AsP [C2/m] was studied in r²SCAN+rVV10, where its As 4s electron count per atom (filled states) equals 1.7, its occupied As 4s band centre relative to the VBM equals -11.09 eV, its As 4p electron count per atom (filled states) equals 3.2, its occupied As 4p band centre relative to the VBM equals -4.25 eV, its P 3p electron count per atom (filled states) equals 3.3 and its occupied P 3p band centre relative to the VBM equals -4.47 eV.
V<sub>2</sub>ZnC MAX phase was studied in r²SCAN, where its V 3d electron count per atom (filled states) equals 4.0, its normalized first moment of the occupied V 3d projected density of states about E<sub>F</sub> equals -2.35 eV, its Zn 3d electron count per atom (filled states) equals 9.9, its normalized first moment of the occupied Zn 3d projected density of states about E<sub>F</sub> equals -6.90 eV, its C 2p electron count per atom (filled states) equals 3.3 and its normalized first moment of the occupied C 2p projected density of states about E<sub>F</sub> equals -4.53 eV.
Within r²SCAN, Sr<sub>4</sub>Sb<sub>6</sub>O<sub>19</sub> [I23] is found to have a Sb 5s electron count per atom (filled states) of 0.7, an occupied Sb 5s band centre relative to the VBM of -8.58 eV, a Sb 5p electron count per atom (filled states) of 1.1, an occupied Sb 5p band centre relative to the VBM of -5.11 eV, an O 2p electron count per atom (filled states) of 5.1 and an occupied O 2p band centre relative to the VBM of -2.70 eV.
LaScAl<sub>4</sub> [R-3m] was studied in r²SCAN, where its La 5d electron count per atom (filled states) equals 2.6, its normalized first moment of the occupied La 5d projected density of states about E<sub>F</sub> equals -2.08 eV, its La 4f electron count per atom (filled states) equals 0.2, its normalized first moment of the occupied La 4f projected density of states about E<sub>F</sub> equals -1.38 eV, its Sc 3d electron count per atom (filled states) equals 1.8 and its normalized first moment of the occupied Sc 3d projected density of states about E<sub>F</sub> equals -1.38 eV.
BaUTiO6 [P21/c] was studied in r²SCAN, where its Ti 3d electron count per atom (filled states) equals 2.1, its occupied Ti 3d band centre relative to the VBM equals -2.50 eV, its O 2p electron count per atom (filled states) equals 4.7 and its occupied O 2p band centre relative to the VBM equals -2.14 eV.
MnGaAm2O6 [P21/c] was studied in r²SCAN+U, where its Mn 3d electron count per atom (filled states) equals 4.9, its occupied Mn 3d band centre relative to the VBM equals -4.65 eV, its Ga 4s electron count per atom (filled states) equals 0.5, its occupied Ga 4s band centre relative to the VBM equals -7.72 eV, its Ga 4p electron count per atom (filled states) equals 0.7 and its occupied Ga 4p band centre relative to the VBM equals -5.79 eV.
C<sub>4</sub>H<sub>3</sub>KO<sub>4</sub> [Pbcm] was studied in r²SCAN+rVV10, where its O 2p electron count per atom (filled states) equals 4.7 and its occupied O 2p band centre relative to the VBM equals -2.68 eV.
Rb<sub>2</sub>TeS<sub>2</sub> [Cmc2<sub>1</sub>] was studied in r²SCAN+rVV10, where its Rb 4p electron count per atom (filled states) equals 6.0, its occupied Rb 4p band centre relative to the VBM equals -10.99 eV, its Te 5s electron count per atom (filled states) equals 1.8, its occupied Te 5s band centre relative to the VBM equals -11.25 eV, its Te 5p electron count per atom (filled states) equals 3.9 and its S 3p electron count per atom (filled states) equals 4.9.
FeW3(PO4)6 [P1] was studied in r²SCAN+U, where its O 2p electron count per atom (filled states) equals 5.0 and its occupied O 2p band centre relative to the VBM equals -4.77 eV.
Within r²SCAN, Ag<sub>5</sub>(BF<sub>4</sub>)<sub>2</sub>F<sub>4</sub> [P-1] is found to have an Ag 4d electron count per atom (filled states) of 9.8, an occupied Ag 4d band centre relative to the VBM of -1.17 eV, a B 2p electron count per atom (filled states) of 0.8, an occupied B 2p band centre relative to the VBM of -7.40 eV, a F 2p electron count per atom (filled states) of 5.6 and an occupied F 2p band centre relative to the VBM of -4.64 eV.
Within r²SCAN, BaY<sub>3</sub>Ir [P2<sub>1</sub>/m] is found to have a Ba 5p electron count per atom (filled states) of 5.9, a normalized first moment of the occupied Ba 5p projected density of states about E<sub>F</sub> of -14.15 eV, an Y 4d electron count per atom (filled states) of 2.0, a normalized first moment of the occupied Y 4d projected density of states about E<sub>F</sub> of -1.60 eV, an Ir 5d electron count per atom (filled states) of 8.1 and a normalized first moment of the occupied Ir 5d projected density of states about E<sub>F</sub> of -2.76 eV.
BaPbSn<sub>2</sub>Cl<sub>8</sub> [P-1] was studied in r²SCAN+rVV10, where its Ba 5p electron count per atom (filled states) equals 6.0, its occupied Ba 5p band centre relative to the VBM equals -11.59 eV, its Pb 6s electron count per atom (filled states) equals 2.0, its occupied Pb 6s band centre relative to the VBM equals -6.36 eV, its Pb 6p electron count per atom (filled states) equals 1.2 and its Sn 5s electron count per atom (filled states) equals 1.9.
Sr<sub>3</sub>Au<sub>4</sub>Ga<sub>4</sub> [Immm] was studied in r²SCAN, where its Au 5d electron count per atom (filled states) equals 9.6, its normalized first moment of the occupied Au 5d projected density of states about E<sub>F</sub> equals -5.00 eV, its Ga 4s electron count per atom (filled states) equals 1.5, its normalized first moment of the occupied Ga 4s projected density of states about E<sub>F</sub> equals -6.21 eV, its Ga 4p electron count per atom (filled states) equals 2.5 and its normalized first moment of the occupied Ga 4p projected density of states about E<sub>F</sub> equals -2.66 eV.
Y<sub>3</sub>ScFe<sub>8</sub> [R3m] was studied in r²SCAN, where its Y 4d electron count per atom (filled states) equals 2.4, its normalized first moment of the occupied Y 4d projected density of states about E<sub>F</sub> equals -1.76 eV, its Sc 3d electron count per atom (filled states) equals 1.9, its normalized first moment of the occupied Sc 3d projected density of states about E<sub>F</sub> equals -1.31 eV, its Fe 3d electron count per atom (filled states) equals 6.8 and its normalized first moment of the occupied Fe 3d projected density of states about E<sub>F</sub> equals -2.01 eV.
Within r²SCAN, BaSr<sub>4</sub>Zn<sub>5</sub> [P4/mmm] is found to have a Ba 5p electron count per atom (filled states) of 6.0, a normalized first moment of the occupied Ba 5p projected density of states about E<sub>F</sub> of -14.03 eV, a Zn 3d electron count per atom (filled states) of 10 and a normalized first moment of the occupied Zn 3d projected density of states about E<sub>F</sub> of -7.20 eV.
Within r²SCAN, K5Mo4O14F [C2/c] is found to have a F 2p electron count per atom (filled states) of 5.7 and an occupied F 2p band centre relative to the VBM of -3.05 eV.
RbAg2VO4 [I-42m] was studied in r²SCAN, where its O 2p electron count per atom (filled states) equals 4.9 and its occupied O 2p band centre relative to the VBM equals -3.43 eV.
Within r²SCAN+U, Cr3Ti3Nb2O16 [P1] is found to have a Cr 3d electron count per atom (filled states) of 4.0, an occupied Cr 3d band centre relative to the VBM of -2.58 eV, a Ti 3d electron count per atom (filled states) of 1.9, an occupied Ti 3d band centre relative to the VBM of -4.08 eV, a Nb 4d electron count per atom (filled states) of 2.5 and an occupied Nb 4d band centre relative to the VBM of -4.73 eV.
Within r²SCAN+rVV10, C<sub>17</sub>H<sub>16</sub>ClNO<sub>2</sub> [P-1] is found to have a N 2p electron count per atom (filled states) of 3.7, an occupied N 2p band centre relative to the VBM of -3.44 eV, a Cl 3p electron count per atom (filled states) of 5.1 and an occupied Cl 3p band centre relative to the VBM of -3.24 eV.
BaCmF5 [C2/c] was studied in r²SCAN, where its Ba 5p electron count per atom (filled states) equals 5.9, its occupied Ba 5p band centre relative to the VBM equals -10.48 eV, its per-atom curium 6d orbital population (occupied states) equals 0.9, its mean energy of filled Cm 6d states referenced to the top of the valence band equals -4.08 eV, its per-atom curium 5f orbital population (occupied states) equals 7.1 and its mean energy of filled Cm 5f states referenced to the top of the valence band equals -0.28 eV.
Within r²SCAN, Ta2TeSe2 [P21/m] is found to have a Se 4p electron count per atom (filled states) of 4.3 and a normalized first moment of the occupied Se 4p projected density of states about E<sub>F</sub> of -4.11 eV.
Within r²SCAN, Nb<sub>3</sub>CS<sub>3</sub> [P2<sub>1</sub>/m] is found to have a Nb 4d electron count per atom (filled states) of 4.0, a C 2p electron count per atom (filled states) of 3.2, a normalized first moment of the occupied C 2p projected density of states about E<sub>F</sub> of -4.79 eV, a S 3p electron count per atom (filled states) of 4.5 and a normalized first moment of the occupied S 3p projected density of states about E<sub>F</sub> of -4.04 eV.
Ca<sub>2</sub>Rh<sub>4</sub>ZnGe<sub>3</sub> [P-4m2] was studied in r²SCAN, where its Ge 4p electron count per atom (filled states) equals 3.0 and its normalized first moment of the occupied Ge 4p projected density of states about E<sub>F</sub> equals -3.63 eV.
RbPt<sub>4</sub>O<sub>8</sub> [R-3m] was studied in r²SCAN, where its Rb 4p electron count per atom (filled states) equals 6.0, its normalized first moment of the occupied Rb 4p projected density of states about E<sub>F</sub> equals -11.81 eV, its Pt 5d electron count per atom (filled states) equals 7.8, its normalized first moment of the occupied Pt 5d projected density of states about E<sub>F</sub> equals -5.25 eV, its O 2p electron count per atom (filled states) equals 4.8 and its normalized first moment of the occupied O 2p projected density of states about E<sub>F</sub> equals -6.00 eV.
Within r²SCAN, MnCo<sub>2</sub> [Cmmm] is found to have a Mn 3d electron count per atom (filled states) of 5.8, a normalized first moment of the occupied Mn 3d projected density of states about E<sub>F</sub> of -2.11 eV, a Co 3d electron count per atom (filled states) of 7.8 and a normalized first moment of the occupied Co 3d projected density of states about E<sub>F</sub> of -2.58 eV.
Within r²SCAN+rVV10, Y<sub>4</sub>ZrSb<sub>5</sub> [I4/m] is found to have an Y 4d electron count per atom (filled states) of 2.1, a Zr 4d electron count per atom (filled states) of 2.9, a normalized first moment of the occupied Zr 4d projected density of states about E<sub>F</sub> of -2.72 eV, a Sb 5s electron count per atom (filled states) of 1.5, a normalized first moment of the occupied Sb 5s projected density of states about E<sub>F</sub> of -9.64 eV and a Sb 5p electron count per atom (filled states) of 3.9.
CsKBiO<sub>3</sub> [C2/c] was studied in r²SCAN, where its Bi 6p electron count per atom (filled states) equals 1.3, its normalized first moment of the occupied Bi 6p projected density of states about E<sub>F</sub> equals -4.80 eV, its O 2p electron count per atom (filled states) equals 5.1 and its normalized first moment of the occupied O 2p projected density of states about E<sub>F</sub> equals -3.17 eV.
FePd6Pt3 [P21/m] was studied in r²SCAN, where its Fe 3d electron count per atom (filled states) equals 6.3, its normalized first moment of the occupied Fe 3d projected density of states about E<sub>F</sub> equals -4.02 eV, its Pd 4d electron count per atom (filled states) equals 9.3, its normalized first moment of the occupied Pd 4d projected density of states about E<sub>F</sub> equals -2.90 eV, its Pt 5d electron count per atom (filled states) equals 9.0 and its normalized first moment of the occupied Pt 5d projected density of states about E<sub>F</sub> equals -2.97 eV.
Within r²SCAN+rVV10, C<sub>12</sub>H<sub>8</sub>N<sub>2</sub>NaO<sub>8</sub>P [P-1] is found to have a C 2p electron count per atom (filled states) of 2.8, an occupied C 2p band centre relative to the VBM of -4.56 eV, a P 3p electron count per atom (filled states) of 1.1, an occupied P 3p band centre relative to the VBM of -5.07 eV, an O 2p electron count per atom (filled states) of 4.6 and an occupied O 2p band centre relative to the VBM of -3.19 eV.
Within r²SCAN, TiNb<sub>4</sub>Ir<sub>5</sub> [P4/mmm] is found to have a Ti 3d electron count per atom (filled states) of 2.8, a normalized first moment of the occupied Ti 3d projected density of states about E<sub>F</sub> of -3.21 eV, a Nb 4d electron count per atom (filled states) of 4.2, a normalized first moment of the occupied Nb 4d projected density of states about E<sub>F</sub> of -2.71 eV, an Ir 5d electron count per atom (filled states) of 7.9 and a normalized first moment of the occupied Ir 5d projected density of states about E<sub>F</sub> of -3.37 eV.
Hf<sub>4</sub>AlSi [I422] was studied in r²SCAN, where its Hf 5d electron count per atom (filled states) equals 3.0, its normalized first moment of the occupied Hf 5d projected density of states about E<sub>F</sub> equals -1.36 eV, its Al 3p electron count per atom (filled states) equals 2.4, its normalized first moment of the occupied Al 3p projected density of states about E<sub>F</sub> equals -2.49 eV, its Si 3p electron count per atom (filled states) equals 3.1 and its normalized first moment of the occupied Si 3p projected density of states about E<sub>F</sub> equals -2.97 eV.
Within r²SCAN, BiSc<sub>2</sub>TeO<sub>8</sub> [Cmmm] is found to have a Te 5s electron count per atom (filled states) of 0.7, a normalized first moment of the occupied Te 5s projected density of states about E<sub>F</sub> of -10.75 eV, a Te 5p electron count per atom (filled states) of 1.2, a normalized first moment of the occupied Te 5p projected density of states about E<sub>F</sub> of -6.73 eV, an O 2p electron count per atom (filled states) of 5.0 and a normalized first moment of the occupied O 2p projected density of states about E<sub>F</sub> of -3.55 eV.